Pd2CuZn3 [P-3m1] was studied in r2SCAN, where its Pd 4d partial density of states at the Fermi level per eV per Pd atom equals 0.19, its Cu 3d partial density of states at the Fermi level per eV per Cu atom equals 0.078 and its Zn 3d partial density of states at the Fermi level per eV per Zn atom equals 0.007.